Calculated properties

r2SCAN predicts that Mo2YLaN6 in P1, triclinic has a formation energy of -1.1 eV per atom.
r2SCAN predicts that the (10-11) surface of Hf2Nb2Mn6GaAl in R3m has a surface energy of 2.1 J/m².
Measurements on As2Te3 (C2/m) find a formation enthalpy of -37.7 kJ/mol, or -0.0781 eV/atom (monoclinic, 298.15 K). r2SCAN+rVV10 predicts that α-As2Te3 in C2/m has a formation energy of 0.0 eV per atom.
Experiment gives BiNbO4 (phase not stated) a density of 7.297 g/cm³ (from XRD lattice parameters). r2SCAN predicts that bismuth niobate in P21, monoclinic has a density of 5.78 g/cm³ and a cohesive energy of 5.51 eV/atom.
r2SCAN+rVV10 predicts that MoCuTe2S6 in Pca21, orthorhombic has a formation energy of -0.3 eV per atom.
r2SCAN+DMFT at 600 K with a fixed double counting predicts that Co3Cu5 in R-3m has a magnetic ions' share of the states at the poorer edge of the gap by DMFT, taken as 0 if there is no gap or a wide band sets it of 0.00 %.
r2SCAN+rVV10 gives the (01-1) surface of CuSO4·5H2O in P-1 a surface energy of 0.3 J/m².
r2SCAN predicts that Ca3La2As4 in Pnma (no spin) has a computed least direct gap of 0.89 eV.
r2SCAN predicts that Ta3N4 in I-43d, cubic has a volume of 10 Å³ per atom.
r2SCAN+rVV10 gives NbSc2LaS6 in R3, rhombohedral a density of 3.95 g/cm³, an energy above competing phases of 106 meV/atom, a cohesive energy of 5.80 eV/atom and a states at Fermi level of 0.09 per eV per atom.
r2SCAN predicts that MoZn2YO6 in P42/n, tetragonal has a volume of 11 Å³ per atom.
r2SCAN+DMFT at 600 K with a fixed double counting predicts that Ru6MnMo in P-6m2, hexagonal (double counting: fixed, bands: r2scan, kelvin: 600) has a magnetic ions' share of the states at the poorer edge of the gap by DMFT, taken as 0 if there is no gap or a wide band sets it of 0.00 %.
r2SCAN+rVV10 gives Co3Ce2P2N2 in Cmcm, orthorhombic a volume of 15 Å³ per atom.
r2SCAN+rVV10 gives Zr2O3(CO3) in P21/c a volume of 12 Å³ per atom.
r2SCAN+rVV10 gives Sb3Te7 in I4/mmm a formation energy of 0.1 eV per atom.
r2SCAN+rVV10 predicts that Cu5Te2F in P1 has a density of 7.20 g/cm³, an energy above competing phases of 34 meV/atom, a cohesive energy of 3.68 eV/atom and a states at Fermi level of 0.21 per eV per atom.
r2SCAN predicts that Ti3Cu2TlRb3Se8 in R-3m, rhombohedral (remark: the magnetic order is undecided) has a largest atomic moment of 0.65 μB, a magnetisation of 0.06 T, a size of the spin polarisation at Fermi level of 100 % and a lead of parallel spins over the best other order of 0.0 meV per magnetic atom.
r2SCAN+rVV10 predicts that TiHfSe3 in P-1, triclinic has a largest atomic moment of 0.97 μB, a magnetisation of 0.00 T, a size of the spin polarisation at Fermi level of 0.00 % and a lead of parallel spins over the best other order of -36 meV per magnetic atom.
r2SCAN predicts that Cr4Si3 in R-3, rhombohedral has a volume of 12 Å³ per atom.
r2SCAN+rVV10 gives Sc2Mg2Te5 in R3m, rhombohedral a volume of 30 Å³ per atom.
r2SCAN gives RuPtCu2O5 in P2/m, monoclinic a density of 8.26 g/cm³, a cohesive energy of 4.58 eV/atom and a states at Fermi level of 0.241 per eV per atom.
r2SCAN predicts that EuNi3N3 in C2/c has a volume of 13 Å³ per atom.
r2SCAN predicts that Sn2W3 in P-3m1, trigonal has a magnetic moment of 0.0 μB per atom.
r2SCAN gives BaMnRuH6 in Cc (remark: not an altermagnet) a spin polarisation of a current along its best direction of 0.00 %, a largest altermagnetic splitting of 0.00 eV and a mean altermagnetic splitting of 0.000 eV.
r2SCAN predicts that HfY6SrN8 in Fm-3m, cubic has a density of 6.49 g/cm³ and a cohesive energy of 6.31 eV/atom.
r2SCAN+rVV10 gives ordered InTe0.5Se0.5 in Cm, monoclinic a formation energy of -0.5 eV per atom.
r2SCAN+rVV10 predicts that SnTiY2O6 in P21/m, monoclinic has a volume of 14 Å³ per atom.
revTPSS gives GaCuNiSc in F-43m, cubic a computed band gap of 0.0 eV.
r2SCAN+DMFT on the frontier bands at 600 K predicts that Ti2CaO4 in Cmcm, orthorhombic has an instantaneous local moment along one axis by DMFT on the frontier bands of 0.98 μB.
r2SCAN+DMFT at 600 K with a fixed double counting, paramagnetic predicts that Ni11Sb in P4/nmm (double counting: fixed, bands: r2scan, kelvin: 600) has a paramagnet's gap by DMFT of 0.0 eV and a largest instantaneous local moment along one axis by DMFT of 1.02 μB.
r2SCAN gives Sn3In2RuNb in Fmm2, orthorhombic a volume of 22 Å³ per atom.
r2SCAN gives NaV4S8 in Cm a formation energy of -1.1 eV per atom.